Calculated properties

In at the Cu Σ3 (111)[1-10] symmetric tilt GB (fcc), substitutional for Cu in the GB plane, 0.66 nm² per solute | DFT (r2SCAN) (remark: this method missed its lab check) | segregation energy from a substitutional site in bulk Cu (negative if bound) 0.01 eV